Simulation summary

DFT (r2SCAN) gives monoclinic YMgAg6 (C2/m, no. 12) an ωp of 5.07 eV, a vF,rms of 6.77 ×10⁵ m/s, a product of resistivity and mean free path of 13.9 ×10⁻¹⁶ Ω m², a min. plasma freq. of 4.51 eV, a max. plasma freq. of 5.37 eV and a product of resistivity and electron mean free path along the most favourable axis of 12.6 ×10⁻¹⁶ Ω m².
DFT (r2SCAN) gives monoclinic Ti8SnBi2 (C2/m, no. 12) an ωp of 1.31 eV, a vF,rms of 1.52 ×10⁵ m/s, a product of resistivity and mean free path of 47.6 ×10⁻¹⁶ Ω m², a min. plasma freq. of 0.71 eV, a max. plasma freq. of 1.60 eV and a product of resistivity and electron mean free path along the most favourable axis of 34.3 ×10⁻¹⁶ Ω m².
DFT (r2SCAN) gives trigonal WNiP8 (P-31c, no. 163) an ωp of 1.67 eV, a vF,rms of 3.08 ×10⁵ m/s, a product of resistivity and mean free path of 60.0 ×10⁻¹⁶ Ω m², a min. plasma freq. of 1.56 eV, a max. plasma freq. of 1.89 eV and a product of resistivity and electron mean free path along the most favourable axis of 53.3 ×10⁻¹⁶ Ω m².
DFT (r2SCAN) predicts that tetragonal Mg2VPd9 (P4/mmm, no. 123) has an ωp of 3.43 eV, a vF,rms of 2.90 ×10⁵ m/s, a product of resistivity and mean free path of 14.3 ×10⁻¹⁶ Ω m², a min. plasma freq. of 2.23 eV, a max. plasma freq. of 3.90 eV and a product of resistivity and electron mean free path along the most favourable axis of 11.6 ×10⁻¹⁶ Ω m².
DFT (r2SCAN) predicts that Sr2Cu3ZnAs4 (P-4m2) has an ωp of 4.41 eV, a vF,rms of 10.1 ×10⁵ m/s, a product of resistivity and mean free path of 27.9 ×10⁻¹⁶ Ω m², a min. plasma freq. of 0.80 eV, a max. plasma freq. of 5.37 eV and a product of resistivity and electron mean free path along the most favourable axis of 19.2 ×10⁻¹⁶ Ω m².
DFT (r2SCAN) predicts that hexagonal WMoRu6 (P-6m2, no. 187) has an ωp of 5.78 eV, a vF,rms of 4.12 ×10⁵ m/s, a product of resistivity and mean free path of 6.72 ×10⁻¹⁶ Ω m², a min. plasma freq. of 5.02 eV, a max. plasma freq. of 7.06 eV and a product of resistivity and electron mean free path along the most favourable axis of 4.28 ×10⁻¹⁶ Ω m².
DFT (r2SCAN) gives tetragonal Sc2Ir5GaB2 (P4/mbm, no. 127) an ωp of 1.67 eV, a vF,rms of 3.51 ×10⁵ m/s, a product of resistivity and mean free path of 73.2 ×10⁻¹⁶ Ω m², a min. plasma freq. of 0.71 eV, a max. plasma freq. of 2.71 eV and a product of resistivity and electron mean free path along the most favourable axis of 31.0 ×10⁻¹⁶ Ω m².
DFT (r2SCAN) predicts that TaNb2Zn (P4mm) has an ωp of 4.88 eV, a vF,rms of 4.28 ×10⁵ m/s, a product of resistivity and mean free path of 9.54 ×10⁻¹⁶ Ω m², a min. plasma freq. of 4.75 eV, a max. plasma freq. of 4.95 eV and a product of resistivity and electron mean free path along the most favourable axis of 9.05 ×10⁻¹⁶ Ω m².
DFT (r2SCAN) gives orthorhombic ScTi4N5 (Immm, no. 71) an ωp of 5.92 eV, a vF,rms of 5.96 ×10⁵ m/s, a product of resistivity and mean free path of 8.79 ×10⁻¹⁶ Ω m², a min. plasma freq. of 4.96 eV, a max. plasma freq. of 6.95 eV and a product of resistivity and electron mean free path along the most favourable axis of 6.61 ×10⁻¹⁶ Ω m².
DFT (r2SCAN) predicts that hexagonal MgNi6As4 (P-6m2, no. 187) has an ωp of 3.54 eV, a vF,rms of 3.56 ×10⁵ m/s, a product of resistivity and mean free path of 14.8 ×10⁻¹⁶ Ω m², a min. plasma freq. of 3.15 eV, a max. plasma freq. of 4.21 eV and a product of resistivity and electron mean free path along the most favourable axis of 11.6 ×10⁻¹⁶ Ω m².
DFT (r2SCAN) predicts that tetragonal Pd7AgGe2 (I4/mmm, no. 139) has an ωp of 4.47 eV, a vF,rms of 6.25 ×10⁵ m/s, a product of resistivity and mean free path of 16.5 ×10⁻¹⁶ Ω m², a min. plasma freq. of 4.36 eV, a max. plasma freq. of 4.53 eV and a product of resistivity and electron mean free path along the most favourable axis of 15.3 ×10⁻¹⁶ Ω m².
DFT (r2SCAN) gives monoclinic Ca4Pt4Ge3 (C2/c, no. 15) an ωp of 2.10 eV, a vF,rms of 3.54 ×10⁵ m/s, a product of resistivity and mean free path of 43.3 ×10⁻¹⁶ Ω m², a min. plasma freq. of 1.57 eV, a max. plasma freq. of 2.81 eV and a product of resistivity and electron mean free path along the most favourable axis of 26.6 ×10⁻¹⁶ Ω m².
DFT (r2SCAN) gives Ni20Zn3P6 (Fm-3m) an ωp of 1.42 eV, a vF,rms of 1.84 ×10⁵ m/s and a product of resistivity and mean free path of 48.8 ×10⁻¹⁶ Ω m².
DFT (r2SCAN) gives tetragonal Ca2AgGa2 (P4/mbm, no. 127) an ωp of 3.57 eV, a vF,rms of 5.18 ×10⁵ m/s, a product of resistivity and mean free path of 21.6 ×10⁻¹⁶ Ω m², a min. plasma freq. of 3.56 eV, a max. plasma freq. of 3.60 eV and a product of resistivity and electron mean free path along the most favourable axis of 18.5 ×10⁻¹⁶ Ω m².
DFT (r2SCAN) predicts that monoclinic Hf2ZrFe2Pd2As4 (Pm, no. 6) has an ωp of 1.29 eV, a vF,rms of 2.67 ×10⁵ m/s, a product of resistivity and mean free path of 83.7 ×10⁻¹⁶ Ω m², a min. plasma freq. of 0.88 eV, a max. plasma freq. of 1.53 eV and a product of resistivity and electron mean free path along the most favourable axis of 61.1 ×10⁻¹⁶ Ω m².
r2SCAN+rVV10 predicts that rhombohedral NiSnBi (R-3m, no. 166) has an ωp of 4.94 eV, a vF,rms of 8.12 ×10⁵ m/s, a product of resistivity and mean free path of 16.9 ×10⁻¹⁶ Ω m², a min. plasma freq. of 4.50 eV, a max. plasma freq. of 5.15 eV and a product of resistivity and electron mean free path along the most favourable axis of 14.8 ×10⁻¹⁶ Ω m².